First-principles data

crystal; system; theory; remark; log10 uptake rate on Mo(110) minus log10 uptake rate on SiO2 at 250 °C
clean Mo(110) surface versus an a-SiO2 surface with 4.1 OH groups per nm²; "initial uptake of MoCl5 after the inhibitor tris(dimethylamino)(methyl)silane (100 Pa; a full layer wherever it stays), under 10 Pa of precursor"; transition-state theory on optB88-vdW//r2SCAN+rVV10 (no better than guessing on published processes); "r2SCAN+rVV10 missed its lab check on sticking probabilities; first steps on ideal surfaces, not a film's selectivity; one patch of a glass that a learned potential made; the slab has a lower form; this approach missed its lab check on selectivity; uptake on Mo(110) may be too high; uptake on SiO2 is rough"; 2.0